## ferroelectric orthorhombic hafnium dioxide, Sc_Hf, spin magnetic moments of 1 and 0 μB in charge states 0 and -1, respectively
DD-r2SCAN results
remark: the same atoms are lower as another defect; from an extrapolated curve; such barriers missed their lab check, and real ones can be far lower
classical hole capture barrier at charge -1 from the configuration coordinate diagram: 0.00 eV
ΔEb for h⁺ capture (Marcus), initial charge state -1: 0.00 eV

## bare Si(100), with buckled dimers (p(2×2)), N atom (in C4H10N; bonded to 2 C, and to Si of the surface) of reacted SiH2(NEt2)2 (split into C4H12NSi (on Si) and C4H10N (on Si)), coverage 0.42 per nm²
PBEsol ΔSCF on r2SCAN+rVV10 geometries results
remark: not checked against measurements; other products may be lower
N 1s CLS relative to N bonded to 2 C and one Si in free bis(diethylamino)silane: -0.74 eV

## Al3Ti (space group I4/mmm), free-standing 1.02 nm diameter [100] nanowire, D022 structure, 20 atoms per repeat, as Al15Ti5, 300 K, current along the wire, by projection on atomic spheres
r²SCAN results
remark: magnetic here, unlike the bulk, perhaps spuriously; functionals differ widely on its moments; a lower magnetic state may have been missed
fraction of the ballistic conductance carried by undercoordinated atoms: 80.0 %

## GaF3(01-12) (5-fold-coordinated site), ligand transfer F* + AlCl3 → Cl* + AlFCl2, which hands Cl to a top Ga atom (originally bonded to 5 F), 2.01 nm^2 surface supercell
ωB97M-V//r2SCAN+rVV10 results
remark: not checked against measurements
energy of the lowest-energy bound state located relative to the separated reactants: -3.08 eV

## α-cristobalite SiO2(101) with 4.9 NH2 per nm², etch step (*O)3SiF + HF(g) + H2O(g) → (*O)2SiF2 + *OH + H2O(g) (HF breaking the Si-O back bond, with H2O as the proton's relay), supercell cross-section 1.63 nm²
HSE06-D3(BJ)//r2SCAN+rVV10 with a CCSD(T) cluster correction results
remark: not checked against measurements; a better way to the gas may need less; the surface is metastable, as it has a lower form
E_des of the gaseous product: 0.45 eV

## rutile stannic oxide, Ca_Sn, charge 0, spin 1, about C2v symmetry, nucleus: Sn with 6 O at 2.00 to 2.09 Å, 3.67 Å from the atom with the most spin, mean of 4 alike
DD-PBE0 on HSE06 geometries results
remark: the isotropic part lacks core polarization
¹¹⁹Sn isotropic hyperfine parameter: 7.66 MHz
A_dip(¹¹⁹Sn) (A∥ = A_iso + 2A_dip): -0.53 MHz

## bromellite (beryllia), B_Be, spin magnetic moments of 0 and 1 μB in charge states +1 and 0, respectively
HSE results
remark: one charge is never the lowest (negative U); one vibration describes it poorly; from an extrapolated curve; such values missed their lab check
Huang–Rhys factor for lattice relaxation after the charge-state change +1 → 0, evaluated in charge state 0: 46

## non-crystalline InGaZnO4, O atom (neighbours Ga at 1.82 Å (which has 4 O), Zn at 1.97 Å (4 O), In at 2.12 Å (5 O); 4.28 Å from the defect) at an O vacancy holding one H (charge 0; as H on metal; the missing O was bonded to 1 In, 2 Ga and 1 Zn; nearest metals Ga at 1.8 Å, Zn at 2.1 Å, In at 2.3 Å, Ga at 2.4 Å and In at 3.3 Å)
LAK on r2SCAN geometries results
remark: not checked against measurements; a learned potential made the glass; it may ionize in a larger cell; this form is never the stable one in HSE06
¹⁷O isotropic hyperfine coupling constant: -58.9 MHz
smallest-magnitude principal component of the oxygen-17 hyperfine interaction: -49.6 MHz
intermediate-magnitude principal component of the oxygen-17 hyperfine interaction: -50.0 MHz
¹⁷O hyperfine principal value (largest in magnitude): -77.1 MHz